{"compound": "Ir(111) surface with a 1/4 ML (2×2) oxygen overlayer in fcc hollow sites", "system": "surface Ir atom (bonded to 9 Ir, and to Br of the adsorbate; 1.2 Å below the adsorbate-free surface's top heavy atom; one of 2 alike) beside reacted HBr (split into Br (on Ir) and H (on O)), at a coverage of 0.98/nm²", "method": "RPBE ΔSCF on r2SCAN+rVV10 geometries", "remark": "other products may be lower", "core-level Ir 4f7/2 binding energy (from the Fermi level, calibrated to one measured line) [eV]": 60.33, "core-level Ir 4f7/2 binding-energy shift (relative to the substrate's own line) [eV]": -0.48}